When orthorhombic ordered Cd0.5Zn0.5P2 (F222) is calculated with GGA-PBE, the mean electron effective mass is 0.30 m_e.
When orthorhombic Ru3W (Pmmm) is calculated with GGA-PBEsol (remark: without LO-TO splitting), the highest zone-center phonon frequency is 206 cm-1.
We ran GGA-PBE on SrZrC4 (C2/m) (remark: without LO-TO splitting) and found that its highest zone-center phonon frequency is 1613 cm-1.
When TiVO4 (Cmmm) (+1% biaxial strain in the (001) plane) is calculated with DFT-LDA (remark: doubtful: the average over energy may be far from the value at the Fermi level itself, and can even change the other way), the density of states within about 0.2 eV of the Fermi level is 0.481 states/eV per atom.
We ran mBJ on tetragonal TaCrO4 (I41md) (under biaxial strain of +3% in the (001) plane) and found that its largest spin moment on one atom is 2.743 μB.
We ran r²SCAN on tetragonal Nb2SnCGe2 (I-4m2) and found that its density is 6.241 g/cm³, its mean distance to the nearest neighbour is 2.361 Å, its lattice constant a is 3.390 Å, its lattice constant c is 21.39 Å and its mean distance from the Nb site to its 2 nearest neighbours is 2.025 Å.
When rhombohedral Ni2Co2RuSi10 (R3m) is calculated with PET-OMat-S (machine-learned potential), the volume is 13.4 Å³/atom.
We ran r²SCAN on InGa3Al2N6 (Pm) (-1% uniaxial strain along [010]) and found that its longest distance from Al to its first shell of neighbours is 1.928 Å and its mean transverse strain is 0.247 %.
We ran GGA-PBEsol on monoclinic SnSi3CGe3 (Cm) and found that its volume is 19.3 Å³/atom.
We ran DFT-LDA on trigonal Zn3BeS4 (P3m1) and found that its mean electron effective mass is 0.21 m_e.
When rhombohedral V2Zr2HfN5 (R-3m) (under biaxial strain of +3% in the (11-20) plane) is calculated with GGA-PBE, the density of states within about 0.2 eV of the Fermi level is 0.525 states/eV per atom.
We ran HSE06@PBE on trigonal Mg6S3Te2Se (P31m) and found that its theoretical band gap is 2.73 eV.
We ran GGA-PBEsol on YTlTe2 (I4/mcm) and found that its formation energy is -0.82 eV/atom.
When collinsite (MgCa2H4P2O10) is calculated with GGA-PBEsol, the theoretical band gap is 5.53 eV.
When monoclinic SnGeSiO6 (P2) is calculated with rigid-ion Morse (force field), the volume is 18.0 Å³/atom.
We ran optB88-vdW on hexagonal NbN (P63mc) (remark: doubtful: it includes the strain energy of another functional's geometry) and found that its formation energy is -0.94 eV/atom. In experiments on NbN (phase not stated), the formation enthalpy is -56.2 kcal/mol, or -1.22 eV/atom (298 K).